bare Ru(0001) surface, reaction HfCp(NMe2)3 → Hf(C5H5)(NMe2)2* + NMe2* (HfCp(NMe2)3 = (cyclopentadienyl)tris(dimethylamido)hafnium) at a full inhibitor layer of HCOOH (bound by HCOOH → CHO2* + ½ H2; 7.6 per nm²), in-plane cell area 1.57 nm², pressure of the gas 10 Pa | transition-state theory on r2SCAN+rVV10 (remark: not checked against measurements; a structure isn't fully relaxed; from a constrained structure, not a true saddle; the inhibitors move aside, over an unknown barrier; with estimated vibrations) | log10 of the prefactor of the reaction from the adsorbed state in s⁻¹ (250 °C) 8.4 | log10 of the rate constant of the reaction from the adsorbed state in s⁻¹ (250 °C) -40.2
gas-phase dissociation CoCp(CO)⁺ → Co(CO)⁺ + Cp | ωB97M-V//ωB97X-D3(BJ) (remark: not checked against measurements; unsure, as CCSD(T) disagrees; a ground state's spin is unsure) | dissociation energy at 0 K 3.24 eV
half-Heusler HfRuSb, at the r2SCAN equilibrium geometry | PBEsol | ballistic conductance per area (across the (001) plane) 0.735 ×10¹⁵ S/m² | ballistic conductance per area (across the (110) plane) 0.715 ×10¹⁵ S/m² | ballistic conductance per area (across the (111) plane) 0.708 ×10¹⁵ S/m²
gas-phase reaction cyclo[CH(SiH3)CHCHCHCH] → cyclo[C(SiH2)CHCHCHCH] + H2 | transition-state theory on PBE0-D3(BJ) with Lindemann falloff (remark: the same calculation in ωB97M-V missed its lab check on main-group rates) | log10 of the rate constant in s⁻¹ (300 °C, in 100 Pa of N2) -13.2
WC (P-6m2), Ag migration by the vacancy mechanism, on W's site, paired with a vacancy of W | r2SCAN | Bader charge of Ag (in the lowest state) 0.35 e | magnetic moment of Ag (in the lowest state) 0.0 μB | relaxation volume (in the lowest state) 1.2 Å³ | shortest Ag-C distance (in the lowest state) 2.21 Å
fluorinated rutile SnO2(110), with 4.7 terminal F and 4.7 bridging F per nm², etch step *SnF + *O + HF(g) + HF(g) → *SnF-F + *O-H + HF(g) (HF splitting its H-F bond over SnF and O, with a second HF as the proton's relay), 1.29 nm² surface cell | r2SCAN+rVV10 (remark: sensitive to the slab's thickness; the saddle covers only a later part of the step) | zero-point correction to the activation barrier (from the adsorbed state) -0.08 eV | zero-point correction to the transition-state energy (relative to the separated reactants) 0.09 eV
the fcc Cu(111) / bcc Mo(110) junction, the lowest in energy of 3 small samples, listed from the bottom up, matched at 10:8 surface cells, strained by up to 0.9%, each crystal's close-packed rows turned from the last one's by 6°, with about 25% of the atoms exchanged at random between the two interfacial planes | r2SCAN (remark: this method missed its lab check; the mixing is imposed, and needn't be stable) | work of adhesion (between the lower Cu and the upper Mo, including the energy of unmixing) 3.02 J/m²
amorphous 1:1:2 indium-gallium-zinc oxide, In atom (neighbours O at 2.04, 2.12, 2.20 and 2.27 Å; nearest metal Zn at 2.99 Å; 2.3 Å from the defect) with the most spin in its sphere at an O vacancy (charge +1; the missing O was bonded to 1 In and 2 Zn; nearest metals Zn at 2.0 Å, Zn at 2.3 Å, In at 2.3 Å, Ga at 3.3 Å and Ga at 3.5 Å) | HSE06 on r2SCAN geometries (remark: not checked against measurements; a learned potential made the glass; it may ionize in a larger cell; this method's Ga and In couplings were 30 to 70% too small in two measured radicals; the isotropic part lacks core polarization; this form is never the stable one in HSE06) | isotropic ¹¹⁵In hyperfine coupling 2598 MHz | principal ¹¹⁵In hyperfine value (smallest in size) 2553 MHz | principal ¹¹⁵In hyperfine value (middle in size) 2555 MHz | principal ¹¹⁵In hyperfine value (largest in size) 2685 MHz
an isolated pair of neutral Ba atoms, lowest electronic state found, spin-unrestricted | scalar-relativistic MP2 (remark: unlike r2SCAN's) | net number of unpaired spins (0.9 Å apart) 0.00 | net number of unpaired spins (1 Å apart) 0.00 | net number of unpaired spins (1.3 Å apart) 2 | net number of unpaired spins (1.5 Å apart) 2 | net number of unpaired spins (1.6 Å apart) 2
gas-phase reaction Si(CH3)3(OCH3) + Si(OCH3)(OSiH3)3 → Si(CH3)3(OSi(OSiH3)3) + CH3OCH3, second reactant: a molecular model of a methoxy group; surface modeled: silica | ωB97M-V//ωB97X-D3(BJ) (remark: not checked against measurements) | activation enthalpy at 298 K (from separated reactants, singlet path) 295.9 kJ/mol
bare W(110) surface, MoOCl4 adsorbed on a full inhibitor layer of (dimethylamino)trimethylsilane (bound by SiMe3(NMe2) → SiC5H14N* + ½ H2; 2.0 per nm²), 1.48 nm² supercell | r2SCAN+rVV10 (remark: not checked against measurements; the inhibitors move aside, over an unknown barrier) | molecular adsorption energy (negative if bound) -4.74 eV
gas-phase reaction Si5H12 + NH3 → Si(SiH3)3(NH2) + SiH4 | r2SCAN-D4//PBE0-D3(BJ) (remark: not checked against measurements; the barrier from the reactants' complex may be much higher) | activation enthalpy at 298 K (one step, from separated reactants) 156.6 kJ/mol
missing O atom near the interface of amorphous HfO2 with amorphous InGa3Zn2O8, 2.5 Å from interface 1 in a-InGa3Zn2O8, coordinated by 2 Ga and 1 In | HISS (remark: one site in one model; the glass itself may hold the carrier; includes a wider rearrangement of the stack; a lower structure may be missing; the same calculation in HSE06 missed its lab check) | transition level above valence band of amorphous InGa3Zn2O8 (+2/0) 3.41 eV
a shorted capacitor of tetragonal (P4mm) PbTiO3 (001) between SrO-ended SrRuO3(001) electrodes, 13 cation planes thick, ending in TiO2, cubic perovskite SrRuO3 strained to fit the film, abrupt single-domain model, polarity named as it started | HSE06 band edges on the r2SCAN+rVV10 line-up (remark: this method missed its lab check; the film lost most of its polarization as it relaxed; sensitive to spin) | electron barrier (interface that the polarization points away from) 1.51 eV | electron barrier (interface that the polarization points toward) 0.97 eV | hole barrier (interface that the polarization points away from) 1.25 eV | hole barrier (interface that the polarization points toward) 1.79 eV
L12 Al3Li, monocrystalline with (001) top facet, current flow in the plane of that facet and normal to [100], zero surface specularity | r2SCAN + a Boltzmann size-effect model (remark: not checked against measurements; its bulk resistivity comes from a calculation that missed its lab check) | thin-film resistivity at 295 K (5 nm thick) 11.1 μΩ cm | thin-film resistivity at 295 K (10 nm thick) 8.14 μΩ cm | thin-film resistivity at 295 K (20 nm thick) 6.42 μΩ cm
SiCl3CH3 adsorbed on Si-terminated NiSi2(111) | optB88-vdW//rev-vdW-DF2 (remark: the same calculation in rev-vdW-DF2 missed its lab check) | adsorption energy (negative if bound) -0.52 eV | formation energy (against CH4(g), SiH4(g), HCl(g) and H2(g)) -2.98 eV
Si (001) (2×1 phase, H-capped elsewhere), band of the rock of SiH3 bonded to Si (mixed with the motion of the slab's own bonds; 4 modes per cell) at the reacting site after the step Si2H6(g) → SiH3* + SiH3* (at the two atoms of one dimer (bare Si and bare Si)), cell area 2.4 nm² | r2SCAN+rVV10 (remark: the product may have lower forms) | harmonic wavenumber (intensity-weighted mean) 522 cm-1 | harmonic wavenumber with D in place of H 413 cm-1
CH3CH(CH3)NC(CH3)(O)NC(CH3)CH3* dissociation into CH3CH(CH3)NC(CH3)O* and CH3C(CH3)N* on Co(0001) | harmonic transition-state theory on RPBE//rev-vdW-DF2 | log10 of the forward rate constant in s⁻¹ (200 °C) 4.8 | log10 of the forward rate constant in s⁻¹ (300 °C) 6.0 | log10 of the forward rate constant in s⁻¹ (400 °C) 6.9 | log10 of the backward rate constant in s⁻¹ (300 °C, per site at unit coverages) -12.2
an isolated pair of neutral O and Sb atoms, lowest electronic state found | scalar-relativistic r2SCAN | highest occupied orbital energy (0.2 Å apart) -6.04 eV | highest occupied orbital energy (0.25 Å apart) -5.89 eV | highest occupied orbital energy (0.3 Å apart) -5.50 eV | highest occupied orbital energy (0.35 Å apart) -4.52 eV | highest occupied orbital energy (0.4 Å apart) -3.91 eV | highest occupied orbital energy (0.45 Å apart) -4.08 eV
hydroxylated α-Al2O3(0001), with 15.3 bridging OH per nm², Al atom (bonded to O and 2 C, and to O of the surface) of intact adsorbed AlMe2(OiPr), coverage 0.73 per nm² | PBEsol ΔSCF on r2SCAN+rVV10 geometries (remark: not checked against measurements) | core-level Al 2p3/2 binding-energy shift (relative to Al bonded to O and 2 C in gaseous AlMe2(OiPr)) -2.24 eV
reaction cyclo[CCHCHCHCH]* → cyclo[CCCHCHCH]* + H* on Si-terminated ZrSi2(021) (axes c < a < b) | harmonic transition-state theory on RPBE//rev-vdW-DF2 | log10 of the forward rate constant in s⁻¹ (200 °C) 6.1 | log10 of the forward rate constant in s⁻¹ (300 °C) 7.4 | log10 of the forward rate constant in s⁻¹ (400 °C) 8.3 | log10 of the backward rate constant in s⁻¹ (300 °C, per site at unit coverages) 3.2
CH3CH adsorbed on Si/Ti-terminated Ti5Si3(0001) | rev-vdW-DF2 (remark: this method missed its lab check; the program warned about an electronic state) | formation energy (against CH4(g) and H2(g)) 0.39 eV
amorphous 1:1:4 indium-gallium-zinc oxide, Ga atom (bonded to 5 O; to 4 O without the defect; 4.00 Å from the defect) at an O vacancy (charge +2; the missing O was bonded to 1 In and 3 Zn; nearest metals In at 1.6 Å, Zn at 2.5 Å, Zn at 2.5 Å, Zn at 2.7 Å and Ga at 3.0 Å) | HSE06 on r2SCAN geometries (remark: such values missed their lab check; a learned potential made the glass) | quadrupole coupling C_Q of ⁷¹Ga 13.9 MHz
clean AlN(10-10), neutral Zn atom on Al's site, 1.23 nm² cell | RPBE//r2SCAN+rVV10 (remark: r2SCAN+rVV10 missed its lab check; a carrier lies partly on the slab's underside) | segregation energy from the sixth atomic layer to the top atomic layer (negative if favourable) -1.47 eV | segregation energy from the sixth atomic layer to the second atomic layer (negative if favourable) -0.07 eV | segregation energy from the sixth atomic layer to the third atomic layer (negative if favourable) -0.42 eV | segregation energy from the sixth atomic layer to the fourth atomic layer (negative if favourable) -0.16 eV